crystal & space group & system & method & remark & result \\
\hline
β-silicon nitride & P63/m, No. 176 & O(i)–O(i) center, net spin 0 μB at charge -2 and 1 μB at charge -3, in a metastable form at charge -2 & DFT-HSE06 & a lower electronic state was found; one charge is never the lowest (negative U); the pair isn't bound at some charges; such barriers missed their lab check, and real ones can be far lower & classical activation energy for electron capture at charge -2, from the CC diagram 0.20 eV \\
α-Al2O3 & R-3c & Au on Al's site, net spin 0 μB at charge +2 and 1 μB at charge +1 & HISS & such barriers missed their lab check, and real ones can be far lower & classical hole capture barrier at charge +1 from the configuration coordinate diagram 0.15 eV; Marcus activation energy for hole capture by the defect in charge state +1 0.10 eV \\
wurtzite AlN & P63mc & Ca on Al's site next to a vacancy of N, net spin 0 μB at charge 0 and 1 μB at charge -1 & DFT-HSE06 & from an extrapolated curve; such barriers missed their lab check, and real ones can be far lower & classical activation energy for electron capture at charge 0, from the CC diagram 0.01 eV \\
rutile titanium dioxide & - & Hg(Ti), net spin 0 μB at charge +2 and 1 μB at charge +1 & HISS & one charge is never the lowest (negative U); depends on the cell's size; such barriers missed their lab check, and real ones can be far lower & classical activation energy for electron capture at charge +2, from the CC diagram 0.52 eV; activation barrier for capture of an electron at charge +2, Marcus model 0.63 eV \\